Calculated properties

Q: What does DFT (PBEsol) give for the (11-20) surface plane of In2 P1 Sb1 (R3m) (t_film = 8.7 Å)?
A: The ionisation energy is 4.9 eV.

Q: What does AM05 give for Al1 As1 In1 P1 (Cm)?
A: The calculated bandgap energy is 1.0 eV.

Q: What does MACE-MPA-0+D3(BJ) (machine-learned potential) give for a bromine dopant on a sulfur site (Br_{S}) in CdI2-type hafnium(IV) sulfide (-3% (0001) epitaxial strain, dopant fraction 1/18)?
A: The ΔE_sub is -0.2 eV.

Task: estimate the r2SCAN+rVV10 result for Hf1 O3 Sn1 (R-3).
Answer: electron effective mass 0.98 mₑ

Task: estimate the DFT-LDA result for a (001) film of RbF (about 11 Å thick, with K for the outermost Rb).
Answer: E_vac − E_CBM 1.1 eV

Task: estimate the PBE0@PBE result for the (0001) surface of K3P (P63/mmc) (19.4 Å film).
Answer: E_vac − E_CBM 1.3 eV

Q: What does r2SCAN meta-GGA give for the (110) surface of NbZrCN (P4/mmm) (4.5 Å film)?
A: The vacuum work function is 2.7 eV.

Q: What does LDA (VWN) give for the (001) surface plane of C1 N2 Nb3 (Immm) (t_film = 9.5 Å)?
A: The average DOS within approximately ±0.2 eV of the Fermi level is 0.481 states/eV per atom.

Task: estimate the DFT-LDA result for a neutral missing nitrogen atom (v_{N}) in willemite-II trisilicon tetranitride (simulation box of 28 atoms).
Answer: calculated largest eigenvalue gap in the neighborhood of the Fermi level 1.947 eV and calculated occupied-unoccupied gap 0.000 eV
In experiments on undoped Si3N4 (amorphous), the band gap is 5.0 eV (stoichiometric).

Task: estimate the DFT (PBEsol) result for a neutral indium antisite on the arsenic site (In_{As}) (next to 1 Ga and 3 In) in CuPt-ordered InGaAs₂ (28-atom simulation cell, with respect to the elemental phases).
Answer: E_f 2.3 eV

Q: What does DFT (PBE) give for a neutral missing phosphorus atom (Va_{P}) in Br1 Mg1 P1 V1 (P4/mmm) (simulation box of 32 atoms)?
A: The mean radial shift ⟨Δr⟩ of the defect's first neighbours (negative if inward) is 0.311 angstrom and the maximum atomic displacement in the host lattice is 0.490 angstrom.

Q: What does DFT-LDA give for the (010) surface plane of C2 Hf1 Nb1 (Pmmn) (t_film = 9.1 Å)?
A: The vacuum work function is 4.0 eV.

Task: estimate the DFT (PBEsol) result for a neutral missing aluminum atom (v_{Al}) in Al1 C1 Sc1 Te1 (R3m) (28-atom simulation cell, with respect to the elemental phases).
Answer: E_f 3.4 eV

Task: estimate the DFT-LDA result for Al1 In3 N6 Sc2 (C2/m) (remark: doubtful).
Answer: electron effective mass 0.57 mₑ

Task: estimate the DFT (PBE) result for Ga substituting for Ti in TiO2-II (Pbcn) (25% Ga).
Answer: total spin magnetic moment of the cell 1 μB and highest spin moment of any atom 0.350 μB

Q: What does HSE06@PBE give for the (100) surface plane of O1 Rb1 (Immm) (t_film = 4.2 Å)?
A: The E_vac − E_CBM is 0.8 eV.

Q: What does DFT (PBE) give for Al1 Ga1 Ni1 Ru1 (P4mm) (remark: doubtful: it includes the strain energy of another functional's geometry)?
A: The enthalpy of formation is -0.5 eV per atom.

Task: estimate the r2SCAN meta-GGA result for CdI2-type platinum(IV) selenide (remark: doubtful: it includes the strain energy of another functional's geometry).
Answer: enthalpy of formation -0.4 eV per atom

Q: What does DFT (PBE) give for a substitutional arsenic impurity (As_{Se}) (site 2 of 2) in elemental selenium (C2) (+2% (11-20) epitaxial strain, dopant fraction 1/24) (remark: doubtful: it includes the strain energy of another functional's geometry)?
A: The ΔE_sub is 0.2 eV.

Q: What does LDA+U give for the (100) surface plane of monoclinic sodium nickel dioxide (t_film = 10.0 Å) (remark: doubtful: it includes the strain energy of another functional's geometry)?
A: The surface formation energy is 1.4 J/m^2.

Q: What does DFT (PBEsol) give for the (010) surface of Ta2VC3 (Immm) (6.5 Å film)?
A: The surface formation energy is 1.7 J/m^2.

Q: What does r2SCAN meta-GGA give for the (0001) surface plane of hcp elemental thallium (t_film = 8.3 Å) (remark: doubtful: it includes the strain energy of another functional's geometry)?
A: The surface formation energy is 0.4 J/m^2.
Experimentally, Tl (phase not stated) has a mean surface energy of 0.56 J/m² (553 K).

Task: estimate the Stillinger-Weber (force field) result for Cd4SSeTe2 (R3m).
Answer: lowest zone-center optical phonon frequency (negative if imaginary) 41.76 cm-1

Q: What does PET-OMat-S (machine-learned potential) give for WPdSi (P-62m)?
A: The mean atomic volume is 15 Å^3/atom.